Calculated properties

With r2SCAN+SOC, we obtain for orthorhombic Mo3Mn (Cmmm, orthorhombic) a net magnetic moment μ of 0.7 Bohr magnetons per atom.
With DFT (r2SCAN), we obtain for orthorhombic Ta2AlCo5 (C222, orthorhombic) a net magnetic moment μ of 0.5 Bohr magnetons per atom.
Calculations on rhombohedral HgMn4S2Te3 (R3m, rhombohedral) (using the HgZn4S2Te3 cell parameters) with MS0 yield a net magnetic moment μ of 2.0 Bohr magnetons per atom.
With DFT (r2SCAN), we obtain for FrOsF6 (R-3m) (-2% biaxial strain in the (10-10) plane) a net magnetic moment μ of 0.4 Bohr magnetons per atom.
With mBEEF, we obtain for tetragonal Sc3Co2Ni (P4/mmm, tetragonal) a net magnetic moment μ of 0.2 Bohr magnetons per atom.
With DFT (PBEsol), we obtain for L10 NiPd (P4/mmm) a net magnetic moment μ of 0.5 Bohr magnetons per atom.
With r2SCAN+rVV10, we obtain for trigonal VBrCl (P3m1, trigonal) (remark: not the ground state) a net magnetic moment μ of 1.0 Bohr magnetons per atom.
Calculations on L12 PtNi3 (Pm-3m) with MGGAC yield a net magnetic moment μ of 0.7 Bohr magnetons per atom. Experimentally, PtNi3 (Pm-3m) has a saturation moment per atom of 0.38 μB (Cu3Au type (L1_2), ordered, annealed, ordered; extrapolated to 0 K).
Calculations on L12 NiPt3 (Pm-3m, cubic) with HSE12s (remark: doubtful) yield a net magnetic moment μ of 0.7 Bohr magnetons per atom.
With HSE06+D3(BJ), we obtain for orthorhombic VIn3O4Cl4 (Fmm2, orthorhombic) a net magnetic moment μ of 0.2 Bohr magnetons per atom.
Calculations on rhombohedral NaCeSe2 (R-3m, rhombohedral) with DFT (PBEsol) yield a net magnetic moment μ of 0.2 Bohr magnetons per atom.
Calculations on cubic NbFeCoSi (F-43m, cubic) with WC yield a net magnetic moment μ of 0.5 Bohr magnetons per atom.
With HISS, we obtain for FePb (Cmmm) a net magnetic moment μ of 1.5 Bohr magnetons per atom.
Calculations on monoclinic CoPtCu10 (C2/m, monoclinic) with hybrid DFT (HSE06) yield a net magnetic moment μ of 0.2 Bohr magnetons per atom.
Calculations on Cu3Au-type Ni3Mn with hybrid DFT (HSE06) yield a net magnetic moment μ of 1.5 Bohr magnetons per atom. When it is measured, the saturation moment per atom is 1.02 μB (Cu3Au type (L1_2)).
With DFT (r2SCAN), we obtain for HfFe4Pd (F-43m) (+4.5% shear strain between [110] and [001]) a net magnetic moment μ of 1.6 Bohr magnetons per atom.